Simulation summary

- Sc-Pd-Ga compound Sc2PdGa [No. 51]: r2SCAN meta-GGA average volume per atom 18.3 Å^3/atom
- Mg-Pd-Au compound Mg3Pd3Au2 [No. 47]: r2SCAN meta-GGA density of states at the Fermi level with spin-orbit coupling 0.22 per eV per atom
- SrNi2GeP [I4mm]: r2SCAN meta-GGA wavelength of the reflectance dip 440 nm, reflectivity at the dip 33 %
- Ca2Ag4Al3 [Cmce]: r2SCAN meta-GGA PDOS(E_F) of calcium 3d orbitals per eV per atom of Ca 0.38, PDOS(E_F) of silver 4d orbitals per eV per atom of Ag 0.050, PDOS(E_F) of aluminum 3p orbitals per eV per atom of Al 0.46
- La-Ir-Al compound La2Ir2Al [No. 71]: r2SCAN meta-GGA average interband ε₂ between 800 and 2500 nm 33
- Tm2CuB4O10 [No. 14]: r2SCAN+U (remark: 4f levels left out) hull distance 0.0 meV atom⁻¹, density ρ 6.69 g/cm³, net magnetic moment excluding 4f moments 1 μB per formula unit
- double perovskite Ca2AlTaO6: r2SCAN shifted to the HSE06 gap n (λ = 589 nm, E at 11° to c) 2.00, refractive index n along [010] at λ = 589 nm 2.00, refractive index at 589 nm for light polarized at 24° to a 2.01
- Ta2RuPtSn2 [I-42d]: r2SCAN shifted to the HSE06 gap theoretical absorption edge offset above E_g 0.57 eV, direct optical absorption onset E_onset at 10 μm⁻¹ 2.27 eV, absorption coefficient at 589 nm from direct transitions 1.5 per μm, limiting efficiency of a 0.5-micrometre-thick solar cell based on the direct absorption spectrum 15.7 %
- Sr-Ag-Ga compound SrAg2Ga [No. 194]: r2SCAN meta-GGA ρλ figure of merit along the worst transport axis 33.6 ×10⁻¹⁶ Ω m²
- C12H9I2N3Pb [Cc]: r2SCAN+rVV10 elastic tensor component C11 16.0 GPa, elastic tensor component C12 6.1 GPa, elastic tensor component C13 7.4 GPa, elastic tensor component C22 29.7 GPa, elastic tensor component C23 14.7 GPa, elastic tensor component C33 19.7 GPa
- CeHfTi2O8 [I-4]: r2SCAN meta-GGA effective mass of holes in the a–b plane 2.0 m0, m_h* along c 1.7 m0
- Rb2KPbCl6 (rubidium potassium lead chloride) [No. 14]: r2SCAN+rVV10 K quadrupolar coupling constant C_Q (absolute value) 0.879 MHz, highest zero-field quadrupole resonance frequency of the K nuclei 0.444 MHz, principal EFG component V_zz at the Pb site 2.58 ×10²¹ V/m², η_Q(Pb) 0.72
- Tl2AgGeCl5 [No. 36]: r2SCAN+rVV10 theoretical min. direct gap (incl. SOC) 2.43 eV
- Li2PbF6 [P-31m]: r2SCAN meta-GGA m_e* 0.93 m0
- CsUVCl6 (cesium uranium vanadium chloride) [No. 149]: r2SCAN+U+rVV10 average volume per atom 34.3 Å^3/atom
- Cs2LiLuAs2 (cesium lithium lutetium arsenide) [No. 72]: r2SCAN+rVV10 shifted to the HSE06 gap long-wavelength refractive index 2.48, electronic contribution to the dielectric constant 6.16, index of refraction n for 589 nm light 2.84, birefringence Δn at long wavelengths 0.128, birefringence Δn at 589 nm 0.233, direct optical absorption onset E_onset at 1 μm⁻¹ 2.37 eV
- BaMnCl6 [C2/c]: r2SCAN+U+rVV10 shifted to the HSE06 gap theoretical absorption edge offset above E_g 0.08 eV, direct optical absorption onset E_onset at 10 μm⁻¹ 2.28 eV, absorption coefficient at 589 nm from direct transitions 5.4 per μm, limiting efficiency of a 0.5-micrometre-thick solar cell based on the direct absorption spectrum 22.2 %
- Mo2Fe5AlB2 (molybdenum iron aluminum boride) [No. 127]: r2SCAN meta-GGA closest Fe–B contact distance 2.03 Å, closest Fe–Al contact distance 2.43 Å, closest Mo–B contact distance 2.45 Å
- Co2Te5 (cobalt telluride) [No. 15]: r2SCAN meta-GGA electronic DOS at the Fermi energy 0.36 per eV per atom
- CaZrSe3 (calcium zirconium selenide) [No. 62]: r2SCAN+rVV10 m_e* 0.56 m0
- VFeAs2 [Pmc21]: r2SCAN meta-GGA principal EFG component V_zz at the V site -3.09 ×10²¹ V/m², η_Q(V) 0.62, V quadrupolar coupling constant C_Q (absolute value) 3.89 MHz, highest zero-field quadrupole resonance frequency of the V nuclei 0.800 MHz, principal EFG component V_zz at the Fe site -2.49 ×10²¹ V/m², η_Q(Fe) 0.40
- Cu3ZnSi (copper zinc silicide) [No. 166]: r2SCAN meta-GGA ρλ figure of merit along the worst transport axis 18.5 ×10⁻¹⁶ Ω m²
- Sr2PdZnN (strontium palladium zinc nitride) [No. 11]: r2SCAN meta-GGA electronic DOS at the Fermi energy 0.42 per eV per atom
- Cr-Fe compound CrFe2 [No. 139]: r2SCAN meta-GGA mean atoms-in-molecules (AIM) basin volume for Cr 11.1 Å³, mean atoms-in-molecules (AIM) basin volume for Fe 12.1 Å³